Calculated properties

Ti3S2Se3Te in P3m1, +1.8% shear strain between [11-20] and [1-100] by MS-PBEl -> electronic density of states near the Fermi level (within about 0.2 eV) 0.288 states/eV per atom
SrZn3Si in I4mm by r2SCAN (remark: doubtful) -> electronic density of states near the Fermi level (within about 0.2 eV) 0.285 states/eV per atom
VWAl in I4mm by LDA -> electronic density of states near the Fermi level (within about 0.2 eV) 0.619 states/eV per atom, average electron speed at the Fermi level 3.095 10⁵ m/s
Ga2PSb in R3m by revTPSS -> electronic density of states near the Fermi level (within about 0.2 eV) 0.031 states/eV per atom
SrLaAgCu in F-43m by LDA -> electronic density of states near the Fermi level (within about 0.2 eV) 0.718 states/eV per atom, average electron speed at the Fermi level 4.248 10⁵ m/s
Mg4PdGa in I422 by revTPSS -> electronic density of states near the Fermi level (within about 0.2 eV) 0.331 states/eV per atom
hafnium diphosphide (HfP2) in P6/mmm by rMS-RPBEl -> electronic density of states near the Fermi level (within about 0.2 eV) 0.630 states/eV per atom, average electron speed at the Fermi level 7.538 10⁵ m/s
YPd2Al in P63/mmc by LDA -> electronic density of states near the Fermi level (within about 0.2 eV) 0.566 states/eV per atom
In3PAs2 in I4/mmm by TM -> electronic density of states near the Fermi level (within about 0.2 eV) 0.528 states/eV per atom
SrCaAuGa in R3m by r2SCAN -> electronic density of states near the Fermi level (within about 0.2 eV) 0.673 states/eV per atom, average electron speed at the Fermi level 4.452 10⁵ m/s, ħω_p (directional average) 3.971 eV, unscreened plasma energy in the basal plane 4.061 eV, bare c-axis plasma frequency ω_p,c 3.784 eV, ρ × λ (directional average) 18.70 10⁻¹⁶ Ω m²
copper monoxide (CuO) in P42/mmc, +2.4% uniaxial strain along [001], other dimensions held by LDA -> electronic density of states near the Fermi level (within about 0.2 eV) 0.559 states/eV per atom, average electron speed at the Fermi level 3.002 10⁵ m/s, elastic strain energy 7.007 meV atom⁻¹, σ_uniaxial (tensile > 0) 9.291 GPa
YIn2Al in P4/mmm by HSE12s (remark: doubtful) -> electronic density of states near the Fermi level (within about 0.2 eV) 0.463 states/eV per atom, average electron speed at the Fermi level 5.503 10⁵ m/s
Ti4WCo3 in P4/mmm by r2SCAN -> electronic density of states near the Fermi level (within about 0.2 eV) 0.902 states/eV per atom
Sc2InN in R-3m by LDA -> electronic density of states near the Fermi level (within about 0.2 eV) 0.541 states/eV per atom, average electron speed at the Fermi level 4.379 10⁵ m/s
TaWGeSi3 in P4mm by PBEsol -> electronic density of states near the Fermi level (within about 0.2 eV) 0.229 states/eV per atom, arithmetic mean of the Voigt and Reuss shear moduli 167.6 GPa, isotropic Young's modulus in the Voigt–Reuss–Hill (VRH) scheme 393.8 GPa, second-order elastic constant C11 340.2 GPa, second-order elastic constant C12 142.4 GPa, second-order elastic constant C13 99.66 GPa
MnGaSi in I4/mmm, +1% biaxial strain in the (001) plane by WC -> electronic density of states near the Fermi level (within about 0.2 eV) 0.575 states/eV per atom
CaRuPtSi2 in I-4m2 by r2SCAN -> electronic density of states near the Fermi level (within about 0.2 eV) 0.286 states/eV per atom
LaYAuGe in Amm2 by r2SCAN -> electronic density of states near the Fermi level (within about 0.2 eV) 0.545 states/eV per atom, average electron speed at the Fermi level 3.138 10⁵ m/s, ħω_p (directional average) 2.570 eV, ρ × λ (directional average) 29.42 10⁻¹⁶ Ω m²
RuAl5 in P-3m1 by HSE06 -> electronic density of states near the Fermi level (within about 0.2 eV) 0.327 states/eV per atom
CaScPt2Al in I-4m2 by r²SCAN+SOC -> electronic density of states near the Fermi level (within about 0.2 eV) 0.481 states/eV per atom
ZrMoS4 in Cm by r2SCAN -> electronic density of states near the Fermi level (within about 0.2 eV) 0.542 states/eV per atom
Ni5PdCu2 in I4/mmm by MGGAC -> electronic density of states near the Fermi level (within about 0.2 eV) 0.776 states/eV per atom, spin polarization near E_F -63.52 %, maximum local spin moment 0.781 μ_B
Ni2Ga2Pb in P-3m1 by PBEsol -> electronic density of states near the Fermi level (within about 0.2 eV) 0.287 states/eV per atom, arithmetic mean of the Voigt and Reuss shear moduli 29.06 GPa, isotropic Young's modulus in the Voigt–Reuss–Hill (VRH) scheme 80.09 GPa, second-order elastic constant C11 133.8 GPa, second-order elastic constant C12 95.22 GPa, second-order elastic constant C13 77.57 GPa
SrMg2Si2 in I4/mmm by SCAN+rVV10 -> electronic density of states near the Fermi level (within about 0.2 eV) 0.241 states/eV per atom